Simulation summary

When BaO2 (space group Pnma) is calculated with DD-RSH-CAM, the photon energy at which the absorption coefficient reaches 10 μm⁻¹ is 7.105 eV, the optical reflectivity at a wavelength of 589 nm is 6.429 %, the RI at 589 nm is 1.679, the extinction coefficient k at 589 nm is 0.000, the RI at 193 nm is 1.913 and the extinction coefficient k at 193 nm is 0.003. Experimentally, BaO2 (I4/mmm) has a refractive index of 1.85 (at 589 nm, greatest principal value).

We ran r²SCAN on Rh4P4Se3S (space group R3, No. 146) and found that its photon energy at which the absorption coefficient reaches 10 μm⁻¹ is 1.905 eV, its optical reflectivity at a wavelength of 589 nm is 52.38 %, its RI at 589 nm is 5.849, its extinction coefficient k at 589 nm is 1.490, its RI at 193 nm is 1.532 and its extinction coefficient k at 193 nm is 2.313.

We ran TASK on NaSbSeS (space group P2/m, No. 10) and found that its photon energy at which the absorption coefficient reaches 10 μm⁻¹ is 2.484 eV, its optical reflectivity at a wavelength of 589 nm is 30.87 %, its RI at 589 nm is 3.498, its extinction coefficient k at 589 nm is 0.080, its RI at 193 nm is 1.084 and its extinction coefficient k at 193 nm is 2.203.

We ran HSE12s on AlB4P3Sb2 (space group R3m) and found that its photon energy at which the absorption coefficient reaches 10 μm⁻¹ is 3.129 eV, its optical reflectivity at a wavelength of 589 nm is 29.24 %, its RI at 589 nm is 3.355, its extinction coefficient k at 589 nm is 0.008, its RI at 193 nm is 2.115 and its extinction coefficient k at 193 nm is 3.336.